Calculated properties

compound; symmetry; method; volume [Å³/atom]
CsBr3; Pnma; PBEsol; 38